Computed values

LAK + Boltzmann transport with a constant relaxation time run on Zr5Sn3B (space group P63/mcm, no. 193), r2SCAN-optimized geometry (remark: the same calculation in r2SCAN missed its lab check on Hall coefficients for a constant mean free path; the mean Hall coefficient's sign depends on the scattering that is assumed; so anisotropic that a polycrystal's value can lie far from the mean) finished: ordinary weak-field Hall coefficient at 295 K (negative if electron-like) (field along a) = 1.07 ×10⁻¹⁰ m³/C, ordinary weak-field Hall coefficient at 295 K (negative if electron-like) (field along c) = 0.642 ×10⁻¹⁰ m³/C, ordinary weak-field Hall coefficient at 295 K (negative if electron-like) (averaged over directions) = 0.928 ×10⁻¹⁰ m³/C
PBEsol + Boltzmann transport with a constant relaxation time run on Mg3Ru2 (space group P4132), r2SCAN structure (remark: the same calculation in r2SCAN missed its lab check on Hall coefficients for a constant mean free path; the mean Hall coefficient's sign depends on the scattering that is assumed) finished: ordinary weak-field Hall coefficient at 295 K (negative if electron-like) = -0.733 ×10⁻¹⁰ m³/C
HSE06 + Boltzmann transport with a constant mean free path run on MgRh6P4 (space group P-6m2, no. 187), r2SCAN-optimized geometry (remark: the same calculation in r2SCAN missed its lab check; the mean Hall coefficient's sign depends on the scattering that is assumed) finished: ordinary weak-field Hall coefficient at 295 K (negative if electron-like) (field along a) = -4.73 ×10⁻¹⁰ m³/C, ordinary weak-field Hall coefficient at 295 K (negative if electron-like) (field along c) = 4.38 ×10⁻¹⁰ m³/C, ordinary weak-field Hall coefficient at 295 K (negative if electron-like) (averaged over directions) = -1.69 ×10⁻¹⁰ m³/C
r2SCAN + Boltzmann transport with electron-phonon scattering run on A15 Ta3Sn (remark: this method missed its lab check on Hall coefficients for a constant mean free path; the mean free path is too short for Boltzmann transport to be reliable) finished: ordinary weak-field Hall coefficient at 295 K (negative if electron-like) = 4.79 ×10⁻¹⁰ m³/C, phonon-limited Hall mobility at 295 K = 2.4 cm²/(V s)
PBEsol + Boltzmann transport with a constant mean free path run on CaMg2 (space group P63/mmc, no. 194), r2SCAN-optimized geometry (remark: the same calculation in r2SCAN missed its lab check) finished: ordinary weak-field Hall coefficient at 295 K (negative if electron-like) (field along a) = 2.29 ×10⁻¹⁰ m³/C, ordinary weak-field Hall coefficient at 295 K (negative if electron-like) (field along c) = 2.11 ×10⁻¹⁰ m³/C, ordinary weak-field Hall coefficient at 295 K (negative if electron-like) (averaged over directions) = 2.23 ×10⁻¹⁰ m³/C
r2SCAN + Boltzmann transport with a constant mean free path run on fcc ScH2, r2SCAN-optimized geometry (remark: this method missed its lab check) finished: ordinary weak-field Hall coefficient at 295 K (negative if electron-like) = 0.141 ×10⁻¹⁰ m³/C
r2SCAN + Boltzmann transport with a constant mean free path run on B2 ScCu, r2SCAN-optimized geometry (remark: this method missed its lab check; the bands' parts of the mean Hall coefficient nearly cancel, so unequal scattering could change even its sign) finished: ordinary weak-field Hall coefficient at 295 K (negative if electron-like) = 0.298 ×10⁻¹⁰ m³/C
r2SCAN + spin-orbit coupling + Boltzmann transport with a constant mean free path run on La3InC (space group Pm-3m), r2SCAN structure (remark: the same calculation in r2SCAN missed its lab check) finished: ordinary weak-field Hall coefficient at 295 K (negative if electron-like) = 9.06 ×10⁻¹⁰ m³/C
RPBE + Boltzmann transport with electron-phonon scattering run on LuRu (space group Pm-3m, no. 221) (remark: the same calculation in r2SCAN missed its lab check on Hall coefficients for a constant mean free path) finished: ordinary weak-field Hall coefficient at 295 K (negative if electron-like) = 1.12 ×10⁻¹⁰ m³/C, phonon-limited Hall mobility at 295 K = 12 cm²/(V s)
HSE06 + Boltzmann transport with a constant mean free path run on BaIrIn4 (space group Pmma, no. 51), r²SCAN geometry, b < c < a setting (remark: the same calculation in r2SCAN missed its lab check) finished: ordinary weak-field Hall coefficient at 295 K (negative if electron-like) (field along a) = 7.78 ×10⁻¹⁰ m³/C, ordinary weak-field Hall coefficient at 295 K (negative if electron-like) (field along b) = 14.4 ×10⁻¹⁰ m³/C, ordinary weak-field Hall coefficient at 295 K (negative if electron-like) (field along c) = 9.52 ×10⁻¹⁰ m³/C, ordinary weak-field Hall coefficient at 295 K (negative if electron-like) (averaged over directions) = 10.6 ×10⁻¹⁰ m³/C
r2SCAN + Boltzmann transport with a constant mean free path run on Li2MgPb (space group Fm-3m, no. 225), r2SCAN-optimized geometry (remark: this method missed its lab check; the mean Hall coefficient's sign depends on the scattering that is assumed; the bands' parts of the mean Hall coefficient nearly cancel, so unequal scattering could change even its sign) finished: ordinary weak-field Hall coefficient at 295 K (negative if electron-like) = 0.714 ×10⁻¹⁰ m³/C
r2SCAN + Boltzmann transport with a constant relaxation time run on MnP-type RhSb, r²SCAN meta-GGA geometry, axes labelled c, a, b from longest to shortest (remark: this method missed its lab check on Hall coefficients for a constant mean free path; the mean Hall coefficient's sign depends on the scattering that is assumed) finished: ordinary weak-field Hall coefficient at 295 K (negative if electron-like) (field along a) = 3.09 ×10⁻¹⁰ m³/C, ordinary weak-field Hall coefficient at 295 K (negative if electron-like) (field along b) = -4.53 ×10⁻¹⁰ m³/C, ordinary weak-field Hall coefficient at 295 K (negative if electron-like) (field along c) = 7.52 ×10⁻¹⁰ m³/C, ordinary weak-field Hall coefficient at 295 K (negative if electron-like) (averaged over directions) = 2.03 ×10⁻¹⁰ m³/C